Formula	Case	Theory	Remark	min eig(P$_{ij}$), elastic dipole tensor, q = -1, E$_F$ − E$_{VBM}$ = 0 (positive for expansion) [eV]	Intermediate principal value of the elastic dipole tensor (positive = expansive) for charge state -1, Fermi level at the VBM [eV]	P$_1$ in the -1 charge state for E$_F$ = E$_v$ (elastic dipole principal values ordered P$_1$ ≥ P$_2$ ≥ P$_3$, positive for dilatation of the crystal) [eV]
zinc oxide	In-vacancy pair (InZn–VZn), in the lowest-energy configuration along its migration path	DFT-r2SCAN	a rival form or path lies close; not checked against measurements	-2.0	5.5	5.7